{"formula": "tetragonal RuPt₂Zn", "sg": "P4/mmm", "xc": "PET-MAD-S 1.6 (machine-learned potential)", "C44 [GPa]": 96.13, "Voigt-Reuss-Hill Poisson ratio ν_VRH": 0.338}
{"formula": "hexagonal TiPtSi", "sg": "P6̄2m", "xc": "GGA-PBEsol", "shear modulus (VRH average) [GPa]": 101.0, "VRH Young's modulus [GPa]": 260.4, "ΔE (vs. Pnma phase) [meV per atom]": 46.97, "Voigt-Reuss-Hill Poisson ratio ν_VRH": 0.288, "polycrystalline longitudinal sound velocity [km/s]": 5.752, "speed of sound (shear waves, polycrystal) [km/s]": 3.136}
{"formula": "SnPbBe2SeTe3", "sg": "Pm", "xc": "HSE", "formation energy per atom [eV per atom]": -0.35}
{"formula": "monoclinic Ba₂Ti₃O₈", "sg": "C2/m", "xc": "HSE", "density ρ [g/cm³]": 4.870, "mean nearest-neighbor separation [Å]": 2.021, "a-axis lattice constant [Å]": 12.43, "lattice constant b [Å]": 6.174, "lattice parameter c [Å]": 5.162, "cell angle beta (conventional cell) [°]": 109.8, "measured": "Ba2Ti3O8 (phase not stated): density = 5.91 g/cm³"}
{"formula": "orthorhombic Zr₃NbN₂", "sg": "Amm2", "xc": "GGA-PBEsol", "V/N [Å^3/atom]": 15.1}
{"formula": "Ag2HgGeSe3Te", "sg": "Cm", "xc": "HSE12", "V/N [Å^3/atom]": 27.8}
{"formula": "rhombohedral InSi₂", "sg": "R3̄m", "case": "keeping the InGa₂ lattice", "xc": "r²SCAN", "Si-site bond length averaged over the 7 nearest neighbours [Å]": 2.809}
{"formula": "BeMg2Zn2Te5", "sg": "R3m", "xc": "HLE17", "calculated lowest direct bandgap [eV]": 2.413}
{"formula": "HfTi3CN3", "sg": "Pm-3m", "case": "on the lattice of HfZr3CN3", "xc": "HSE03", "calculated energy gap [eV]": 0.00}
{"formula": "trigonal KLiBe₂Sb₂", "sg": "P3̄m1", "xc": "PET-OMAD-S+D3(BJ) (machine-learned potential)", "lowest zone-center optical phonon frequency (negative if imaginary) [cm⁻¹]": 53.52}
{"formula": "rhombohedral Al₇N₂P₄As", "sg": "R3m", "xc": "r²SCAN", "V/N [Å^3/atom]": 17.7}
{"formula": "hexagonal Sc₂SeTe", "sg": "P6₃/mmc", "xc": "HSE", "formation energy per atom [eV per atom]": -1.48}
{"formula": "monoclinic Ba₂MgCdZn₂Se₆", "sg": "C2/m", "xc": "r²SCAN", "V/N [Å^3/atom]": 26.0}
{"formula": "tetragonal MgRh₂NiC", "sg": "P4/mmm", "case": "ε_biax = -0.8% in the (110) plane", "xc": "OFR2", "V/N [Å^3/atom]": 12.1}
{"formula": "cubic Pd₄Mg₃In₅", "sg": "P4̄3m", "xc": "HISS", "electronic DOS in a window of about ±0.4 eV centered on the Fermi energy [states/eV per atom]": 0.383}
{"formula": "tetragonal SiGe", "sg": "P4₃22", "case": "uniaxially strained by -1.2% along [001]", "xc": "GFN1-xTB (tight binding)", "remark": "doubtful: the gap is so narrow that the bands may be crossed or inverted", "calculated energy gap [eV]": 0.12, "measured": "Si0.5Ge0.5 (alloy, amorphous): optical gap = 1.45 eV (film, hydrogenated a-Si,Ge:H, about 50 at.% Ge, glow discharge, Tauc plot)"}
{"formula": "hexagonal CaRh₃SnGe", "sg": "P6̄m2", "xc": "HSE", "shear modulus (VRH average) [GPa]": 65.31, "VRH Young's modulus [GPa]": 168.8, "C11 [GPa]": 188.0, "C12 [GPa]": 72.16, "C13 [GPa]": 117.2, "C33 [GPa]": 290.1}
{"formula": "Mo3SnS7Te", "sg": "P3m1", "xc": "optB88-vdW", "electronic DOS in a window of about ±0.4 eV centered on the Fermi energy [states/eV per atom]": 0.097}
{"formula": "monoclinic ZrVS₄", "sg": "Cm", "xc": "LDA", "electronic DOS in a window of about ±0.2 eV centered on the Fermi energy [states/eV per atom]": 0.604, "spin polarization near the Fermi level [%]": 19.84, "highest spin magnetic moment among all atomic sites [μ_B]": 0.771}
{"formula": "monoclinic ZnIr₂Sn₂", "sg": "C2/m", "xc": "GGA-PBEsol", "electronic DOS in a window of about ±0.4 eV centered on the Fermi energy [states/eV per atom]": 0.426}
{"formula": "monoclinic GaNbO₄ (gallium orthoniobate)", "sg": "C2/m", "xc": "DD-PBE0", "calculated energy gap [eV]": 5.77}
{"formula": "Ga7As2Sb5", "sg": "R3m", "xc": "r²SCAN", "lowest zone-center optical phonon frequency (negative if imaginary) [cm⁻¹]": 29.10, "directionally averaged lattice thermal conductivity κL at 300 K [W/mK]": 19.45, "basal-plane (⊥ c) lattice thermal conductivity at T = 300 K [W/mK]": 20.70, "lattice contribution to the c-axis thermal conductivity at 300 K [W/mK]": 16.96, "κl,avg (300 K, no isotope scattering) [W/mK]": 19.83}
{"formula": "orthorhombic GaAl₅Sb₆", "sg": "C222", "xc": "r²SCAN", "density ρ [g/cm³]": 4.406, "mean nearest-neighbor separation [Å]": 2.669, "a-axis lattice constant [Å]": 6.171, "lattice constant b [Å]": 18.51, "lattice parameter c [Å]": 6.171, "Sb-site bond length averaged over the 4 nearest neighbours [Å]": 2.672}
{"formula": "tetragonal CrRh₄", "sg": "I4/m", "case": "uniaxially strained by +0.5% along [100]", "xc": "WC", "electronic DOS in a window of about ±0.2 eV centered on the Fermi energy [states/eV per atom]": 1.070, "spin polarization near the Fermi level [%]": 21.34, "highest spin magnetic moment among all atomic sites [μ_B]": 2.240}
{"formula": "rhombohedral diantimony tritelluride", "case": "uniaxially strained by +0.8% along [11̄00]", "xc": "SCAN+rVV10", "calculated energy gap [eV]": 0.00, "measured": "unstrained Sb2Te3 (rhombohedral, R-3m): band gap = 0.3 eV"}
{"formula": "tetragonal AgCu₅", "sg": "P4/mmm", "case": "uniaxially strained by -1.5% along [110]", "xc": "WC", "V/N [Å^3/atom]": 12.2}
{"formula": "hexagonal Sc₄C₂SSe", "sg": "P6̄m2", "xc": "PET-OMAD-S (machine-learned potential)", "remark": "without LO-TO splitting", "highest optical phonon frequency at Γ [cm⁻¹]": 567}
{"formula": "trigonal Ga₂AlBP₄", "sg": "P3m1", "xc": "HSE", "a-axis lattice constant [Å]": 3.690, "lattice parameter c [Å]": 12.35, "density ρ [g/cm³]": 3.435, "mean nearest-neighbor separation [Å]": 2.217, "minimum distance from B to its nearest neighbors [Å]": 1.989, "first-shell B bond distance (max.) [Å]": 2.218}
{"formula": "tetragonal Sc₂VZnN", "sg": "P4/mmm", "xc": "r²SCAN", "V/N [Å^3/atom]": 15.4}
{"formula": "hexagonal NiGaO₃", "sg": "P6₃/mmc", "case": "ε_biax = +1% in the (112̄0) plane", "xc": "HSEsol", "highest spin magnetic moment among all atomic sites [μ_B]": 0.942, "strain energy Es [meV per atom]": -55.22, "average in-plane stress (tensile positive) [GPa]": -4.730}
{"formula": "tetragonal LaCoAl₅", "sg": "P4/mmm", "xc": "r²SCAN", "electronic DOS in a window of about ±0.2 eV centered on the Fermi energy [states/eV per atom]": 0.261}
{"formula": "Zr2Sn2PtS10", "sg": "P-3m1", "xc": "HSE06+D3(BJ)", "calculated lowest direct bandgap [eV]": 1.841, "shear modulus (VRH average) [GPa]": 33.06, "VRH Young's modulus [GPa]": 80.75, "C11 [GPa]": 165.0, "C12 [GPa]": 39.00, "C13 [GPa]": 15.91}